* Ni6SnSb (Pmm2), 119Sn Mössbauer spectrum: DFT-r2SCAN Sn Mössbauer isomer shift with respect to CaSnO₃ or SnO₂ 1.25 mm/s, quadrupole splitting (QS) at the Sn site 0.05 mm/s, tin electric field gradient (V_zz) 0.48 ×10²¹ V/m², EFG asymmetry (Sn) 0.99
* BaCa₂Mg₂Sn₂ (R3̄m), 119Sn Mössbauer spectrum: DFT-r2SCAN Sn Mössbauer isomer shift with respect to CaSnO₃ or SnO₂ 1.80 mm/s, quadrupole splitting (QS) at the Sn site 0.41 mm/s, tin electric field gradient (V_zz) -4.93 ×10²¹ V/m², EFG asymmetry (Sn) 0.00
* CaZnSn (P6₃mc), 119Sn Mössbauer spectrum: DFT-r2SCAN Sn Mössbauer isomer shift with respect to CaSnO₃ or SnO₂ 1.80 mm/s, quadrupole splitting (QS) at the Sn site -0.31 mm/s, tin electric field gradient (V_zz) 3.75 ×10²¹ V/m², EFG asymmetry (Sn) 0.00
* LaPt₂SnSb (P4/nmm), 119Sn Mössbauer spectrum: DFT-r2SCAN Sn Mössbauer isomer shift with respect to CaSnO₃ or SnO₂ 1.62 mm/s, quadrupole splitting (QS) at the Sn site 0.80 mm/s, tin electric field gradient (V_zz) -9.66 ×10²¹ V/m², EFG asymmetry (Sn) 0.00
* HfZrSnC (P3̄m1), 119Sn Mössbauer spectrum: DFT-r2SCAN Sn Mössbauer isomer shift with respect to CaSnO₃ or SnO₂ 2.04 mm/s, quadrupole splitting (QS) at the Sn site 2.47 mm/s, tin electric field gradient (V_zz) -29.8 ×10²¹ V/m², EFG asymmetry (Sn) 0.00
* ZrCuSn (Pnma), 119Sn Mössbauer spectrum: DFT-r2SCAN Sn Mössbauer isomer shift with respect to CaSnO₃ or SnO₂ 1.53 mm/s, quadrupole splitting (QS) at the Sn site -0.68 mm/s, tin electric field gradient (V_zz) 8.17 ×10²¹ V/m², EFG asymmetry (Sn) 0.10
* Eu₂SnS₄ (Pbam), 119Sn Mössbauer spectrum: r2SCAN+rVV10 Sn Mössbauer isomer shift with respect to CaSnO₃ or SnO₂ 1.91 mm/s, quadrupole splitting (QS) at the Sn site 0.88 mm/s, tin electric field gradient (V_zz) -10.4 ×10²¹ V/m², EFG asymmetry (Sn) 0.31
* SnSbBS4 (P21), 119Sn Mössbauer spectrum: r2SCAN+rVV10 Sn Mössbauer isomer shift with respect to CaSnO₃ or SnO₂ 3.51 mm/s, quadrupole splitting (QS) at the Sn site 1.02 mm/s, tin electric field gradient (V_zz) -12.1 ×10²¹ V/m², EFG asymmetry (Sn) 0.30
* Hf₁₂Al₃Sn (P4/mmm), 119Sn Mössbauer spectrum: DFT-r2SCAN Sn Mössbauer isomer shift with respect to CaSnO₃ or SnO₂ 1.40 mm/s, quadrupole splitting (QS) at the Sn site 0.03 mm/s, tin electric field gradient (V_zz) -0.32 ×10²¹ V/m², EFG asymmetry (Sn) 0.00
* Zn₂SnO₄ (zinc orthostannate) (Cmmm), 119Sn Mössbauer spectrum: DFT-r2SCAN Sn Mössbauer isomer shift with respect to CaSnO₃ or SnO₂ 0.25 mm/s, quadrupole splitting (QS) at the Sn site 1.36 mm/s, tin electric field gradient (V_zz) -16.1 ×10²¹ V/m², EFG asymmetry (Sn) 0.35
* Sc4Co2RuSn (R-3m), 119Sn Mössbauer spectrum: DFT-r2SCAN Sn Mössbauer isomer shift with respect to CaSnO₃ or SnO₂ 1.76 mm/s, quadrupole splitting (QS) at the Sn site 0.34 mm/s, tin electric field gradient (V_zz) -4.09 ×10²¹ V/m², EFG asymmetry (Sn) 0.00
* Ga₂SnBi (P2₁/m), 119Sn Mössbauer spectrum: r2SCAN+rVV10 Sn Mössbauer isomer shift with respect to CaSnO₃ or SnO₂ 2.60 mm/s, quadrupole splitting (QS) at the Sn site -0.35 mm/s, tin electric field gradient (V_zz) 4.20 ×10²¹ V/m², EFG asymmetry (Sn) 0.33
* La₅In₄Sn (P4/mmm), 119Sn Mössbauer spectrum: DFT-r2SCAN Sn Mössbauer isomer shift with respect to CaSnO₃ or SnO₂ 2.00 mm/s, quadrupole splitting (QS) at the Sn site -1.14 mm/s, tin electric field gradient (V_zz) 13.7 ×10²¹ V/m², EFG asymmetry (Sn) 0.00
* Ca₃SnBi₄ (Pmn2₁), 119Sn Mössbauer spectrum: r2SCAN+rVV10 Sn Mössbauer isomer shift with respect to CaSnO₃ or SnO₂ 2.45 mm/s, quadrupole splitting (QS) at the Sn site 0.89 mm/s, tin electric field gradient (V_zz) -10.3 ×10²¹ V/m², EFG asymmetry (Sn) 0.47
* Nb₄SnC₂S (P6̄m2), 119Sn Mössbauer spectrum: DFT-r2SCAN Sn Mössbauer isomer shift with respect to CaSnO₃ or SnO₂ 2.00 mm/s, quadrupole splitting (QS) at the Sn site 2.24 mm/s, tin electric field gradient (V_zz) -27.0 ×10²¹ V/m², EFG asymmetry (Sn) 0.00
* Heusler Co2FeSn (Fm-3m), 119Sn Mössbauer spectrum: DFT-r2SCAN Sn Mössbauer isomer shift with respect to CaSnO₃ or SnO₂ 1.22 mm/s, quadrupole splitting (QS) at the Sn site 0.00 mm/s
* Ca₃AgAl₃Sn₂ (P6̄2m), 119Sn Mössbauer spectrum: DFT-r2SCAN Sn Mössbauer isomer shift with respect to CaSnO₃ or SnO₂ 1.92 mm/s, quadrupole splitting (QS) at the Sn site 1.78 mm/s, tin electric field gradient (V_zz) -21.4 ×10²¹ V/m², EFG asymmetry (Sn) 0.00
* TiMnSn (P63/mmc), 119Sn Mössbauer spectrum: DFT-r2SCAN Sn Mössbauer isomer shift with respect to CaSnO₃ or SnO₂ 1.58 mm/s, quadrupole splitting (QS) at the Sn site -0.87 mm/s, tin electric field gradient (V_zz) 10.5 ×10²¹ V/m², EFG asymmetry (Sn) 0.00
* Ir₂SnP (P2₁/c), 119Sn Mössbauer spectrum: DFT-r2SCAN Sn Mössbauer isomer shift with respect to CaSnO₃ or SnO₂ 1.61 mm/s, quadrupole splitting (QS) at the Sn site -1.33 mm/s, tin electric field gradient (V_zz) 15.9 ×10²¹ V/m², EFG asymmetry (Sn) 0.15
* Cu₂Au₈Sn (Cmmm), 119Sn Mössbauer spectrum: DFT-r2SCAN Sn Mössbauer isomer shift with respect to CaSnO₃ or SnO₂ 1.92 mm/s, quadrupole splitting (QS) at the Sn site -0.98 mm/s, tin electric field gradient (V_zz) 10.9 ×10²¹ V/m², EFG asymmetry (Sn) 0.72
* Ni₅SnS (P4/mmm), 119Sn Mössbauer spectrum: DFT-r2SCAN Sn Mössbauer isomer shift with respect to CaSnO₃ or SnO₂ 1.25 mm/s, quadrupole splitting (QS) at the Sn site 0.09 mm/s, tin electric field gradient (V_zz) -1.14 ×10²¹ V/m², EFG asymmetry (Sn) 0.00
* CeMn₂SnO₆ (R3), 119Sn Mössbauer spectrum: DFT-r2SCAN Sn Mössbauer isomer shift with respect to CaSnO₃ or SnO₂ 0.19 mm/s, quadrupole splitting (QS) at the Sn site -0.14 mm/s, tin electric field gradient (V_zz) 1.64 ×10²¹ V/m², EFG asymmetry (Sn) 0.00
* Gd₂Ni₂Sn (Cmmm), 119Sn Mössbauer spectrum: DFT-r2SCAN Sn Mössbauer isomer shift with respect to CaSnO₃ or SnO₂ 1.89 mm/s, quadrupole splitting (QS) at the Sn site 1.00 mm/s, tin electric field gradient (V_zz) -11.4 ×10²¹ V/m², EFG asymmetry (Sn) 0.64
* Sc₃Ni₄Sn₂Si₂ (Immm), 119Sn Mössbauer spectrum: DFT-r2SCAN Sn Mössbauer isomer shift with respect to CaSnO₃ or SnO₂ 1.82 mm/s, quadrupole splitting (QS) at the Sn site -0.88 mm/s, tin electric field gradient (V_zz) 10.5 ×10²¹ V/m², EFG asymmetry (Sn) 0.14